| crystal | system | method | √⟨r²⟩ of the orbital emptied upon vertical ionization [Å] |
|---|---|---|---|
| gaseous NbF5(PMe3) | name: pentafluoro(trimethylphosphine)niobium | ωB97M-V//ωB97X-D3(BJ) | 1.9 |